Q: What does r2SCAN ΔSCF give for an In atom (neighbours O at 2.06, 2.17, 2.18, 2.23, 2.25 and 2.30 Å; nearest metal In at 3.26 Å) in non-crystalline In-Ga oxide of metal composition In:Ga = 2:1 (defect-free quenched configuration #3) (remark: not checked against measurements; a learned potential made the glass)?
A: The In 3d binding energy relative to the average for indium in the defect-free film is -0.25 eV.

Q: What does r2SCAN ΔSCF give for an In atom (neighbours O at 2.10, 2.11, 2.17, 2.18, 2.19 and 2.21 Å; nearest metal Ga at 3.12 Å; 2.53 Å from the defect) at interstitial H (charge +1; as a hydroxyl; nearest metals In at 2.5 Å, Ga at 2.7 Å, In at 2.7 Å, In at 2.8 Å and Ga at 2.9 Å) in non-crystalline In-Ga oxide of metal composition In:Ga = 1:1 (remark: not checked against measurements; a learned potential made the glass; without the cell's charged background, about 0.2 eV higher per unit of positive charge)?
A: The In 3d binding energy relative to the average for indium in the defect-free film is -0.32 eV.

Q: What does LAK ΔSCF on r2SCAN geometries give for an In atom (neighbours O at 2.04, 2.07, 2.09, 2.26 and 2.29 Å; nearest metal Ga at 3.09 Å; 2.31 Å from the defect) at an O vacancy (charge +2; the missing O was bonded to 2 In and 2 Ga; nearest metals Ga at 2.3 Å, In at 2.3 Å, Ga at 2.4 Å, In at 2.6 Å and Ga at 3.4 Å) in non-crystalline In-Ga oxide of metal composition In:Ga = 3:1 (remark: not checked against measurements; a learned potential made the glass; includes a lasting rearrangement of the glass; without the cell's charged background, about 0.2 eV higher per unit of positive charge)?
A: The In 3d binding energy relative to the average for indium in the defect-free film is 0.43 eV.

Task: estimate the r2SCAN ΔSCF result for an In atom (neighbours O at 2.05, 2.09, 2.18, 2.29 and 2.34 Å; nearest metal In at 3.20 Å; 2.47 Å from the defect) at an O vacancy (charge +2; the missing O was bonded to 4 In and 1 Zn; nearest metals In at 2.3 Å, In at 2.3 Å, Zn at 2.4 Å, In at 2.4 Å and In at 2.5 Å) in non-crystalline In-Zn oxide of metal composition In:Zn = 2:1 (remark: not checked against measurements; a learned potential made the glass; without the cell's charged background, about 0.2 eV higher per unit of positive charge).
Answer: In 3d binding energy relative to the average for indium in the defect-free film 0.72 eV

Q: What does HSE06 ΔSCF on r2SCAN geometries give for an In atom (with a share of the trapped electrons; neighbours O at 2.09, 2.17, 2.17 and 2.17 Å; nearest metal In at 2.87 Å; 2.67 Å from the defect) at interstitial H (charge -1; as a hydroxyl; nearest metals Zn at 2.5 Å, Zn at 2.6 Å, In at 2.7 Å, In at 2.7 Å and In at 2.8 Å) in non-crystalline In-Zn oxide of metal composition In:Zn = 5:1 (remark: not checked against measurements; a learned potential made the glass; it may ionize in a larger cell; metals trap two of the electrons, and in HSE06 such forms are almost never as stable as charge +1; without the cell's charged background, about 0.2 eV higher per unit of positive charge)?
A: The In 3d binding energy relative to the average for indium in the defect-free film is -0.45 eV.

Q: What does HSE06 ΔSCF on r2SCAN geometries give for an In atom (with a share of the trapped electrons; neighbours O at 2.13, 2.24, 2.32 and 2.38 Å; nearest metal In at 2.84 Å; 3.28 Å from the defect) at interstitial H (charge -1; as a hydroxyl; nearest metals In at 2.7 Å, Zn at 2.7 Å, Ga at 2.8 Å, Zn at 2.8 Å and Zn at 3.3 Å) in amorphous In-Ga-Zn oxide (In:Ga:Zn = 5:1:6) (remark: not checked against measurements; a learned potential made the glass; it may ionize in a larger cell; metals trap two of the electrons, and in HSE06 such forms are almost never as stable as charge +1; without the cell's charged background, about 0.2 eV higher per unit of positive charge)?
A: The In 3d binding energy relative to the average for indium in the defect-free film is -0.54 eV.

Q: What does r2SCAN ΔSCF give for an In atom (with a share of the trapped electrons; neighbours O at 2.10, 2.17, 2.21 and 2.33 Å; nearest metal In at 2.90 Å; 1.83 Å from the defect) at an O vacancy with one H 2.5 Å away (charge -1; as H on metal; the missing O was bonded to 3 In and 1 Zn; the metals nearest to the vacant site are In at 1.6 Å, In at 1.8 Å, Zn at 2.7 Å, In at 2.7 Å and In at 3.3 Å) in amorphous In-Ga-Zn-O (In:Ga:Zn = 5:1:3) (remark: not checked against measurements; a learned potential made the glass; metals trap two of the electrons, and in HSE06 such forms are almost never as stable as charge +1; without the cell's charged background, about 0.2 eV higher per unit of positive charge)?
A: The In 3d binding energy relative to the average for indium in the defect-free film is -0.26 eV.

Q: What does r2SCAN ΔSCF give for an In atom (neighbours O at 2.16, 2.18, 2.19, 2.25, 2.29 and 2.46 Å; H at 2.11 Å; nearest metal In at 3.15 Å; 2.11 Å from the defect) at interstitial H (charge -1; as H on metal; nearest metals In at 2.1 Å, In at 2.2 Å, In at 2.4 Å, In at 2.5 Å and In at 3.2 Å) in amorphous In2O3 (remark: not checked against measurements; a learned potential made the glass; usually not the lowest form at this charge; includes a lasting rearrangement of the glass; without the cell's charged background, about 0.2 eV higher per unit of positive charge)?
A: The In 3d binding energy relative to the average for indium in the defect-free film is 0.17 eV.

Task: estimate the LAK ΔSCF on r2SCAN geometries result for an In atom (neighbours O at 2.11, 2.11, 2.18, 2.18, 2.19 and 2.27 Å; nearest metal Zn at 3.10 Å) in amorphous In-Zn oxide (In:Zn = 1:2) (defect-free, quenched sample 3) (remark: not checked against measurements; a learned potential made the glass).
Answer: In 3d binding energy relative to the average for indium in the defect-free film -0.50 eV

Q: What does LAK ΔSCF on r2SCAN geometries give for an In atom (neighbours O at 2.02, 2.13, 2.14, 2.16 and 2.42 Å; nearest metal Zn at 3.17 Å) in amorphous In-Ga-Zn-O (In:Ga:Zn = 2:1:2) (defect-free quenched configuration #7) (remark: not checked against measurements; a learned potential made the glass)?
A: The In 3d binding energy relative to the average for indium in the defect-free film is 0.15 eV.

Task: estimate the HSE06 ΔSCF on r2SCAN geometries result for the nearest metal to an H on metal at an O vacancy holding one H (charge +1) in amorphous In-Ga-Zn oxide (In:Ga:Zn = 10:1:1) (remark: not checked against measurements; a learned potential made the glass; without the cell's charged background, about 0.2 eV higher per unit of positive charge).
Answer: mean In 3d core-level binding-energy shift over 15 In sites (relative to the In mean in the defect-free film) 0.37 eV, ΔE<sub>B</sub>(In 3d) relative to the In average in the defect-free film (minimum of 15 In sites) 0.14 eV, ΔBE(In 3d) relative to the In mean in the defect-free film (max of 15 In sites) 0.69 eV and mean core-level binding-energy shift ΔE<sub>B</sub> of In 3d (10 sites bonded to 4 O and 1 H, zero at the In average of the defect-free film) 0.32 eV

Q: What does PBEsol ΔSCF on HSE06 geometries give for an In atom (bonded to 5 O at 2.07 to 2.48 Å and 1 N at 2.12 Å; bonded to the added N; 0.3 Å into the amorphous InGaZnO4 from the interface) at an O vacancy with added N (charge +1; 1.6 Å into the amorphous SiO2 from the interface) in a stack of amorphous SiO2 on amorphous InGaZnO4 (model 2) (remark: atoms' shifts narrowly missed their lab check; one small model of the interface)?
A: The core-level shift (CLS) of In 3d from its mean binding energy inside the pristine (defect-free) amorphous InGaZnO<sub>4</sub> is 0.42 eV, the initial-state component of the In 3d binding-energy shift, referenced to the average peak position inside the pristine a-InGaZnO<sub>4</sub> is 0.26 eV and the final-state contribution to the In 3d core-level shift relative to the mean line inside defect-free amorphous InGaZnO<sub>4</sub> is 0.16 eV.